Crystal & Symmetry & System & Theory & Remark & Result \\
\hline
amorphous In-Ga-Zn oxide (In:Ga:Zn = 1:1:2) & - & Ga atom (bonded to 4 O; 3.35 Å from the defect) at an O vacancy holding two H (charge 0; as two H on metals; the missing O was bonded to 2 In and 2 Zn; nearest metals Zn at 1.8 Å, In at 2.2 Å, In at 2.4 Å, Zn at 3.0 Å and Ga at 3.4 Å) & r2SCAN & such values missed their lab check; a learned potential made the glass & ⁷¹Ga quadrupole coupling C_Q (eQV_zz/h) 16.2 MHz; quadrupolar asymmetry 0.61 \\
amorphous Ta$_{2}$O$_{5}$ with 4.7 OH/nm² & - & (1-ethyl-1,4-cyclohexadiene)(ethylbenzene)ruthenium adsorbed, 1.27 nm² cell, gas at 10 Pa & transition-state theory on rev-vdW-DF2//r2SCAN+rVV10 & not checked against measurements; one patch of a glass that a learned potential made; the slab has a lower form & log10(equilibrium coverage) of the molecularly adsorbed species at 250 °C, as a fraction of sites and with reactions neglected -3.5 \\
perovskite SrTiO3 with 1 Zr for Ti in 4 formula units & - & (001) film clamped to the lattice of SrVO3, space group P4, pseudocubic axes a ≤ b, single domain at 0 K and fixed strain & LDA & the same calculation in r2SCAN+rVV10 missed its lab check; for one orientation of the dopants; the cell is polar, so this may be a frozen ferroelectric's response; r2SCAN+rVV10 missed a lab check of how strain shifts anatase's soft mode; omits the quantum motion that keeps real SrTiO3 non-polar & induced polarization along the film normal at E = 1 MV/cm (softer bias polarity) 3.61 μC/cm2; ESD (1 MV/cm, field normal to film, softer sense) 1.81 J/cm³ \\
gaseous tris(acetylacetonato)rhodium (Rh(acac)3) & - & C atom (bonded to 3 H and C; one of 6 alike), isolated molecule & r2SCAN+rVV10 & - & length of the C–H bond 1.09 Å; C-C bond distance 1.50 Å \\
polar orthorhombic (Pca21) ZrO2 & - & (111) film at -1% biaxial strain, single domain, axis 1 the long one and 3 along the polarization as counted from fluorite & r2SCAN & not checked against measurements & piezoelectric modulus d$_{33}$,f of a laterally clamped film along the surface normal -3.08 pm/V \\
gas-phase reaction Ti(C5Me5)(NMe2)3 → Ti(C5Me5)(NMe2)2 + NMe2 & - & - & a collision-limit estimate on r2SCAN-D4//PBE0-D3(BJ) & not checked against measurements & upper bound on log10(k∞/s⁻¹) at 200 °C -7.9; upper bound on log10(k∞/s⁻¹) at 300 °C -3.0; upper bound on log10(k∞/s⁻¹) at 400 °C 0.5 \\
titanium disilicide & Fddd & brittle cleavage parallel to the (111) crystallographic plane, C54 structure, axes b < a < c, cut between atomic planes 0.28 Å apart, with Si outermost on both sides & PBEsol on rescaled r2SCAN geometries & not checked against measurements & ideal work of separation to form two surfaces relaxed with (1×1) periodicity 3.79 J/m² \\
H interstitial in amorphous In-Ga-Zn-O (In:Ga:Zn = 2:1:1) & - & - & DD-PBE0 & a learned potential made the glass; not checked against measurements; some of its traps are shallow in r2SCAN, and may ionise in a larger cell & standard deviation over samples of the +1/-1 transition level, between each charge's most stable site 0.19 eV \\
the gas-phase dissociative electron attachment e⁻ + RuF2Cl2 → RuFCl2 + F⁻ & - & - & B2GP-PLYP-D3(BJ)//ωB97X-D3(BJ) & not checked against measurements; a ground state's spin is unsure; an electronic state is unsure & thermochemical reaction threshold ΔE(0 K) -0.16 eV \\
fluorite calcium fluoride & - & titanium interstitial ($\mathrm{Ti_{i}}$) & DD-RSH-CAM & a lower state may be missing; the guest may have taken a host atom's site; this method missed its lab check on levels & zero-phonon energy for hole capture at a centre of charge +2 6.75 eV; d$_{FC}$ (hole capture, initial charge state +2) 2.62 eV; PL peak position for radiative hole capture by the +2 charge state 4.13 eV; PL FWHM (300 K, hole capture, initial charge +2) 1.01 eV \\
bare W(110) & - & reaction HfCp(NMe2)3 → C11H22HfN3* + H* (by C-H scission; HfCp(NMe2)3 = (cyclopentadienyl)tris(dimethylamido)hafnium) at a full inhibitor layer of (dimethylamino)trimethylsilane (bound by SiMe3(NMe2) → SiC5H14N* + ½ H2; 2.0 per nm²), less one molecule per cell,, 1.48 nm² cell, gas at 10 Pa & transition-state theory on rev-vdW-DF2//r2SCAN+rVV10 & not checked against measurements; an unconfirmed saddle; with estimated vibrations & log10(net TOF / s⁻¹) at 150 °C, without competing reactions 2.5; log10(net TOF / s⁻¹) at 250 °C, without competing reactions 3.2; log10(net TOF / s⁻¹) at 350 °C, without competing reactions 1.6 \\
bixbyite-type In$_{2}$O$_{3}$(111) with 6.8 HCl per nm² adsorbed on the clean surface & - & 1.78 nm² cell & r2SCAN+rVV10 & a rebuilt layer, which a real surface needn't reach & mean net atomic charge (Bader) before modification, surface O that gains 1 added H neighbours -1.26 e; ⟨q$_{Bader}$⟩ after modification, surface O coordinated by 1 added H -1.28 e; average backbond length to In before the modification for surface O bound to 1 of the added H (intact backbonds only) 2.152 Å; mean O–In back-bond length after modification, intact back bonds of surface O bonded to 1 added H 2.209 Å \\
Pt_4/α-Al$_{2}$O$_{3}$(0001) (clean surface) & - & lowest form found, unreacted with the surface & PBEsol & the same calculation in r2SCAN+rVV10 missed its lab check; the program warned about an electronic state; the flat form isn't level & binding energy per atom relative to free atoms (positive = bound) 4.37 eV \\
amorphous InGaZnO4 (cooled at 270 K/ps) & - & Ga atom (bonded to 4 O at 1.81 to 1.89 Å), defect-free, quenched sample 5 & LAK on r2SCAN geometries & such values missed their lab check; a learned potential made the glass & ⁷¹Ga quadrupole coupling C_Q (eQV_zz/h) -20.6 MHz \\
the gas-phase ligand exchange MoO2Br2 + AlH(CH3)2 → MoH(O)2Br + Al(CH3)2Br & - & - & PBE0-D3(BJ)//ωB97X-D3(BJ) & not checked against measurements & enthalpy change of the reaction at 298 K -35.1 kJ/mol \\
the gas-phase reaction GeH3(NEt2) → GeH3(NHEt) + C2H4 & - & - & PBE0-D3(BJ) & not checked against measurements & single-step enthalpy barrier at 298 K 259.8 kJ/mol; one-step activation entropy at 298 K and 1 bar -1 J/(mol K) \\